DFT results

Formula; Case; Theory; Interatomic distance of the newly created S-Ge bond in the reaction product [Å]; Interatomic distance of the newly created H-Ge bond in the reaction product [Å]
clean (001) surface of germanium with 2×1 periodicity; reaction H2S(g) → SH* + H* (dissociative adsorption) at the two atoms of one dimer (bare Ge and bare Ge), 2.56 nm² cell; r2SCAN+rVV10; 2.25; 1.54